Compound	Symmetry	Case	Method	Remark	Result
CaZnFe(AsO4)2(O2)	P-1	(112) face, terminated by half a plane of Ca, with O beneath	r2SCAN+U	-	occupied surface-state level above the bulk VBM 0.43 eV; offset of the empty surface band minimum below the bulk CBM 0.25 eV; direction-averaged surface stress (tensile positive) 0.2 N/m
CsCdAsSe3	P2_1/c	N replacing Se, 4e site, x = 0.34, y = 0.65, z = 0.63, in the growth limit that most favours the defect	r2SCAN+rVV10 with HSE06 band edges	-	formation energy E_f of the defect with charge +1 for a Fermi level at the top of the valence band 2.67 eV; formation energy E_f of the defect with charge 0 for a Fermi level at the top of the valence band 2.85 eV; formation energy E_f of the defect with charge -1 for a Fermi level at the top of the valence band 4.29 eV
CaRh0.75Zr0.25O3	Pnma	statistically disordered mixed crystal	DFT-r2SCAN	-	average volume per atom 11.7 A^3/atom
BiMoO4	Cmcm	-	r2SCAN+U	-	μ_0M_s 0.14 T; Fermi-level spin polarization 100 %
WSeS	P-3m1	Re replacing W, growth conditions giving the lowest defect formation energy	r2SCAN+rVV10 with HSE06 band edges	-	formation energy E_f of the defect with charge +1 for a Fermi level at the top of the valence band 0.27 eV; formation energy E_f of the defect with charge -1 for a Fermi level at the top of the valence band 2.51 eV
MnFe3O5 (001)	Cmcm	O-terminated, with Fe beneath, from the bulk band edges	DFT-HSE06	-	conduction band minimum below the vacuum level 3.78 eV
YMoB4	Pbam	interstitial H	DD-RSH-CAM	-	(+/0) donor level above the valence band 0.39 eV; (+/0) donor level below the conduction band 0.00 eV
Ca3SiO	Imma	Si-on-O antisite defect	r2SCAN with HSE06 band edges	further charges may be stable	number of singly occupied orbitals in the +1 charge state 1; number of singly occupied orbitals in the -1 charge state 1; number of singly occupied orbitals in the -2 charge state 0.00
LuAuSi (0001)	P-6m2	terminated by half a plane of Lu, with Au beneath	DFT-r2SCAN	-	work function φ 2.63 eV
YFe2B2	I4/mmm	neutral vacancy on the Y sublattice, Y-rich regime	DFT-r2SCAN	-	formation energy E_f 4.43 eV
ScInF4	C2/c	O replacing F, Wyck. 8f, x/a = 0.21, y/b = 0.46, z/c = 0.69	r2SCAN with HSE06 band edges	-	number of singly occupied orbitals in the +1 charge state 0.00; number of singly occupied orbitals in the 0 charge state 1; number of singly occupied orbitals in the -1 charge state 0.00
Pd3V2S8	P-3m1	-	r2SCAN+rVV10	-	geometric thickness of one layer (without vdW radii) 8.09 Å; strain ε of the layer when freed from the bulk -2.2 %; bulk layer spacing d 6.35 Å; min. interlayer contact length 3.13 Å